We ran dielectric-dependent PBE0 on amorphous Hf0.7Nb0.3O2.15 on monolayer WS2 (remark: a learned potential made the glass; this method failed its lab check) and found that its theoretical insulator band gap is 5.572 eV.

When amorphous Ga2O3 on In2AsP is calculated with dielectric-dependent PBE0 (remark: a learned potential made the glass; this method failed its lab check), the theoretical insulator band gap is 4.686 eV.

When the GaN–Mg₀.₉Zr₀.₁O₁.₁ interface is calculated with dielectric-dependent PBE0 (remark: a learned potential made the glass), the theoretical insulator band gap is 5.732 eV.

We ran dielectric-dependent PBE0 on amorphous Mg1O0.73N0.18 on Si (remark: a learned potential made the glass; this method failed its lab check) and found that its theoretical insulator band gap is 3.818 eV.